Computed values

We ran GGA-PBEsol on AgCuSc₂Se₄ [I4̄2m] and found that its calculated min. direct gap is 1.321 eV.

Experiment gives unstrained Pb3O4 (red lead, P42/mbc) a band gap of 2.14 eV. We ran HSE on Pb₃O₄ [Pbam] (+4.5% uniaxial strain along [010]) and found that its calculated bandgap energy is 1.8 eV.

We ran HSE06+D3 on AlSCl [P3m1] and found that its calculated min. direct gap is 5.180 eV.

When Mg₅S₃Se₂ [Cm] is calculated with HSE, the mass density is 2.589 g/cm3, the mean nearest-neighbor separation is 2.476 angstrom, the lattice parameter a is 13.56 angstrom, the b is 4.085 angstrom, the lattice parameter c is 10.01 angstrom and the lattice angle β of the conventional cell is 119.6 degrees.